- wurtzite AlN (space group P63mc), vacancy of N, net spin 0 μB at charge -1 and 1 μB at charge -2: HISS (remark: the spin is unsure; this method missed its lab check) (1−/2−) defect level above the top of the valence band 5.97 eV, (1−/2−) defect level below the bottom of the conduction band 0.65 eV
- a-Al2O3 (7.2 OH/nm²), surface Al atom (bonded to 4 O, and to F of the adsorbate; 1.4 Å below the adsorbate-free surface's top heavy atom) beside reacted MoF6 (split into F5MoO (with O from the slab, with no bond to the surface) and F (on Al)), coverage 0.90 per nm²: HSE06 ΔSCF on r2SCAN+rVV10 geometries (remark: its lab check passed, but had no case like this; one small patch, and a learned potential made the glass; the surface is metastable, as it has a lower form; includes a rearrangement of the slab; other products may be lower) Al 2p3/2 CLS relative to the substrate component 0.41 eV